Computed values

SbAs2P [R3m, rhombohedral] | r²SCAN+rVV10 | Fermi-level DOS projected onto Sb 5s orbitals (per eV per Sb atom) 0.022 | Fermi-level DOS projected onto Sb 5p orbitals (per eV per Sb atom) 0.063 | Fermi-level DOS projected onto As 4s orbitals (per eV per As atom) 0.017 | Fermi-level DOS projected onto As 4p orbitals (per eV per As atom) 0.069 | Fermi-level DOS projected onto P 3p orbitals (per eV per P atom) 0.054
LaScSi4 [Pbam, orthorhombic] | r2SCAN | Fermi-level DOS projected onto La 5d orbitals (per eV per La atom) 0.35 | Fermi-level DOS projected onto La 4f orbitals (per eV per La atom) 0.13 | Fermi-level DOS projected onto Sc 3d orbitals (per eV per Sc atom) 0.41 | Fermi-level DOS projected onto Si 3p orbitals (per eV per Si atom) 0.18
MnTa6C3S6 [C2/m] | r2SCAN | Fermi-level DOS projected onto Mn 3d orbitals (per eV per Mn atom) 0.14 | Fermi-level DOS projected onto Ta 5d orbitals (per eV per Ta atom) 0.44 | Fermi-level DOS projected onto C 2p orbitals (per eV per C atom) 0.060 | Fermi-level DOS projected onto S 3p orbitals (per eV per S atom) 0.13
Y2NiPt4Al3 [P-4m2, tetragonal] | r2SCAN | Fermi-level DOS projected onto Y 4d orbitals (per eV per Y atom) 0.64 | Fermi-level DOS projected onto Ni 3d orbitals (per eV per Ni atom) 0.90 | Fermi-level DOS projected onto Pt 5d orbitals (per eV per Pt atom) 0.20 | Fermi-level DOS projected onto Al 3p orbitals (per eV per Al atom) 0.39
Ca2NiPd3Ga4 [P-4m2, tetragonal] | r2SCAN | Fermi-level DOS projected onto Ca 3d orbitals (per eV per Ca atom) 0.45 | Fermi-level DOS projected onto Ni 3d orbitals (per eV per Ni atom) 0.75 | Fermi-level DOS projected onto Pd 4d orbitals (per eV per Pd atom) 0.29 | Fermi-level DOS projected onto Ga 4s orbitals (per eV per Ga atom) 0.069 | Fermi-level DOS projected onto Ga 4p orbitals (per eV per Ga atom) 0.62
Y5IrAu4 [P4/mmm, tetragonal] | r2SCAN | Fermi-level DOS projected onto Y 4d orbitals (per eV per Y atom) 0.61 | Fermi-level DOS projected onto Ir 5d orbitals (per eV per Ir atom) 0.61 | Fermi-level DOS projected onto Au 5d orbitals (per eV per Au atom) 0.082
Sc2PdCu2 [P4/mbm, tetragonal] | r2SCAN | Fermi-level DOS projected onto Sc 3d orbitals (per eV per Sc atom) 1.17 | Fermi-level DOS projected onto Pd 4d orbitals (per eV per Pd atom) 0.13 | Fermi-level DOS projected onto Cu 3d orbitals (per eV per Cu atom) 0.081
TaBS [R-3m, rhombohedral] | r²SCAN+rVV10 | Fermi-level DOS projected onto Ta 5d orbitals (per eV per Ta atom) 0.33 | Fermi-level DOS projected onto B 2p orbitals (per eV per B atom) 0.043 | Fermi-level DOS projected onto S 3p orbitals (per eV per S atom) 0.075
Pd4Cu3Al [I4/mmm, tetragonal] | r2SCAN | Fermi-level DOS projected onto Pd 4d orbitals (per eV per Pd atom) 0.15 | Fermi-level DOS projected onto Cu 3d orbitals (per eV per Cu atom) 0.13 | Fermi-level DOS projected onto Al 3p orbitals (per eV per Al atom) 0.36
YNi4Ga [Cmmm] | r2SCAN | Fermi-level DOS projected onto Y 4d orbitals (per eV per Y atom) 0.33 | Fermi-level DOS projected onto Ni 3d orbitals (per eV per Ni atom) 0.47 | Fermi-level DOS projected onto Ga 4s orbitals (per eV per Ga atom) 0.041 | Fermi-level DOS projected onto Ga 4p orbitals (per eV per Ga atom) 0.24
Ti2Ni2GeSb [I-42d] | r2SCAN | Fermi-level DOS projected onto Ti 3d orbitals (per eV per Ti atom) 1.02 | Fermi-level DOS projected onto Ni 3d orbitals (per eV per Ni atom) 0.41 | Fermi-level DOS projected onto Ge 4s orbitals (per eV per Ge atom) 0.007 | Fermi-level DOS projected onto Ge 4p orbitals (per eV per Ge atom) 0.16 | Fermi-level DOS projected onto Sb 5s orbitals (per eV per Sb atom) 0.009 | Fermi-level DOS projected onto Sb 5p orbitals (per eV per Sb atom) 0.14
Ca16Mg12Al [Cm] | r2SCAN | Fermi-level DOS projected onto Ca 3d orbitals (per eV per Ca atom) 0.77 | Fermi-level DOS projected onto Al 3p orbitals (per eV per Al atom) 0.68
Mg2PdSn [Pmmn, orthorhombic] | r2SCAN | Fermi-level DOS projected onto Pd 4d orbitals (per eV per Pd atom) 0.12 | Fermi-level DOS projected onto Sn 5s orbitals (per eV per Sn atom) 0.059 | Fermi-level DOS projected onto Sn 5p orbitals (per eV per Sn atom) 0.41
DyRuGa3 [Pm-3m, cubic] | r2SCAN | Fermi-level DOS projected onto Dy 5d orbitals (per eV per Dy atom) 0.33 | Fermi-level DOS projected onto Ru 4d orbitals (per eV per Ru atom) 0.64 | Fermi-level DOS projected onto Ga 4s orbitals (per eV per Ga atom) 0.037 | Fermi-level DOS projected onto Ga 4p orbitals (per eV per Ga atom) 0.17
Y3GeSe2 [Immm, orthorhombic] | r2SCAN | Fermi-level DOS projected onto Y 4d orbitals (per eV per Y atom) 0.44 | Fermi-level DOS projected onto Ge 4s orbitals (per eV per Ge atom) 0.003 | Fermi-level DOS projected onto Ge 4p orbitals (per eV per Ge atom) 0.11 | Fermi-level DOS projected onto Se 4p orbitals (per eV per Se atom) 0.055
YPdTl [P-62m, hexagonal] | r2SCAN | Fermi-level DOS projected onto Y 4d orbitals (per eV per Y atom) 1.05 | Fermi-level DOS projected onto Pd 4d orbitals (per eV per Pd atom) 0.18 | Fermi-level DOS projected onto Tl 6s orbitals (per eV per Tl atom) 0.026 | Fermi-level DOS projected onto Tl 6p orbitals (per eV per Tl atom) 0.78
Ti3CP [Cmcm, orthorhombic] | r2SCAN | Fermi-level DOS projected onto Ti 3d orbitals (per eV per Ti atom) 0.67 | Fermi-level DOS projected onto C 2p orbitals (per eV per C atom) 0.057 | Fermi-level DOS projected onto P 3p orbitals (per eV per P atom) 0.046
FeAuBr5 [C2/c, monoclinic] | r²SCAN+U+rVV10 | Fermi-level DOS projected onto Fe 3d orbitals (per eV per Fe atom) 0.045 | Fermi-level DOS projected onto Au 5d orbitals (per eV per Au atom) 0.15 | Fermi-level DOS projected onto Br 4p orbitals (per eV per Br atom) 0.060
Ni2Pt6Ga [P42/mnm, tetragonal] | r2SCAN | Fermi-level DOS projected onto Ni 3d orbitals (per eV per Ni atom) 1.02 | Fermi-level DOS projected onto Pt 5d orbitals (per eV per Pt atom) 0.56 | Fermi-level DOS projected onto Ga 4s orbitals (per eV per Ga atom) 0.099 | Fermi-level DOS projected onto Ga 4p orbitals (per eV per Ga atom) 0.11
Sr3Sn4 [Cmcm, orthorhombic] | r2SCAN | Fermi-level DOS projected onto Sr 4d orbitals (per eV per Sr atom) 0.34 | Fermi-level DOS projected onto Sn 5s orbitals (per eV per Sn atom) 0.074 | Fermi-level DOS projected onto Sn 5p orbitals (per eV per Sn atom) 0.39
ordered Sr0.5Ca0.5SbAs [Pm, monoclinic] | r²SCAN+rVV10 | Fermi-level DOS projected onto Sr 4d orbitals (per eV per Sr atom) 0.17 | Fermi-level DOS projected onto Ca 3d orbitals (per eV per Ca atom) 0.15 | Fermi-level DOS projected onto Sb 5s orbitals (per eV per Sb atom) 0.027 | Fermi-level DOS projected onto Sb 5p orbitals (per eV per Sb atom) 0.29 | Fermi-level DOS projected onto As 4s orbitals (per eV per As atom) 0.021 | Fermi-level DOS projected onto As 4p orbitals (per eV per As atom) 0.27
Cu2Si [Immm, orthorhombic] | r2SCAN | Fermi-level DOS projected onto Cu 3d orbitals (per eV per Cu atom) 0.089 | Fermi-level DOS projected onto Si 3p orbitals (per eV per Si atom) 0.28
Sc3RhPd2Sn3 [P-62m, hexagonal] | r2SCAN | Fermi-level DOS projected onto Sc 3d orbitals (per eV per Sc atom) 0.44 | Fermi-level DOS projected onto Rh 4d orbitals (per eV per Rh atom) 0.17 | Fermi-level DOS projected onto Pd 4d orbitals (per eV per Pd atom) 0.080 | Fermi-level DOS projected onto Sn 5s orbitals (per eV per Sn atom) 0.010 | Fermi-level DOS projected onto Sn 5p orbitals (per eV per Sn atom) 0.14
Ti5Ir4Pt [P4/mmm, tetragonal] | r2SCAN | Fermi-level DOS projected onto Ti 3d orbitals (per eV per Ti atom) 1.12 | Fermi-level DOS projected onto Ir 5d orbitals (per eV per Ir atom) 0.35 | Fermi-level DOS projected onto Pt 5d orbitals (per eV per Pt atom) 0.22
TiAgAuZn [F-43m, cubic] | r2SCAN | Fermi-level DOS projected onto Ti 3d orbitals (per eV per Ti atom) 1.31 | Fermi-level DOS projected onto Ag 4d orbitals (per eV per Ag atom) 0.076 | Fermi-level DOS projected onto Au 5d orbitals (per eV per Au atom) 0.083 | Fermi-level DOS projected onto Zn 3d orbitals (per eV per Zn atom) 0.006
ordered LaSb0.5P0.5 [R-3m, rhombohedral] | r²SCAN+rVV10 | Fermi-level DOS projected onto La 5d orbitals (per eV per La atom) 0.073 | Fermi-level DOS projected onto La 4f orbitals (per eV per La atom) 0.017 | Fermi-level DOS projected onto Sb 5s orbitals (per eV per Sb atom) 0.00 | Fermi-level DOS projected onto Sb 5p orbitals (per eV per Sb atom) 0.098 | Fermi-level DOS projected onto P 3p orbitals (per eV per P atom) 0.040
Sc8C3ON3 [R-3m, rhombohedral] | r2SCAN | Fermi-level DOS projected onto Sc 3d orbitals (per eV per Sc atom) 0.43 | Fermi-level DOS projected onto C 2p orbitals (per eV per C atom) 0.62 | Fermi-level DOS projected onto O 2p orbitals (per eV per O atom) 0.068 | Fermi-level DOS projected onto N 2p orbitals (per eV per N atom) 0.17
Rh5Ga2Al [Pbam] | r2SCAN | Fermi-level DOS projected onto Rh 4d orbitals (per eV per Rh atom) 0.77 | Fermi-level DOS projected onto Ga 4s orbitals (per eV per Ga atom) 0.052 | Fermi-level DOS projected onto Ga 4p orbitals (per eV per Ga atom) 0.086 | Fermi-level DOS projected onto Al 3p orbitals (per eV per Al atom) 0.18
La6RhIr2 [C2/c, monoclinic] | r2SCAN | Fermi-level DOS projected onto La 5d orbitals (per eV per La atom) 0.79 | Fermi-level DOS projected onto La 4f orbitals (per eV per La atom) 0.075 | Fermi-level DOS projected onto Rh 4d orbitals (per eV per Rh atom) 0.12 | Fermi-level DOS projected onto Ir 5d orbitals (per eV per Ir atom) 0.11
Sc2ZrGaN [P4/mmm, tetragonal] | r2SCAN | Fermi-level DOS projected onto Sc 3d orbitals (per eV per Sc atom) 0.63 | Fermi-level DOS projected onto Zr 4d orbitals (per eV per Zr atom) 0.84 | Fermi-level DOS projected onto Ga 4s orbitals (per eV per Ga atom) 0.001 | Fermi-level DOS projected onto Ga 4p orbitals (per eV per Ga atom) 0.025 | Fermi-level DOS projected onto N 2p orbitals (per eV per N atom) 0.041
TiNiZn [Cmcm] | r2SCAN | Fermi-level DOS projected onto Ti 3d orbitals (per eV per Ti atom) 0.88 | Fermi-level DOS projected onto Ni 3d orbitals (per eV per Ni atom) 0.25 | Fermi-level DOS projected onto Zn 3d orbitals (per eV per Zn atom) 0.013
NbNiRuZn [F-43m, cubic] | r2SCAN | Fermi-level DOS projected onto Nb 4d orbitals (per eV per Nb atom) 0.87 | Fermi-level DOS projected onto Ni 3d orbitals (per eV per Ni atom) 0.79 | Fermi-level DOS projected onto Ru 4d orbitals (per eV per Ru atom) 0.51 | Fermi-level DOS projected onto Zn 3d orbitals (per eV per Zn atom) 0.015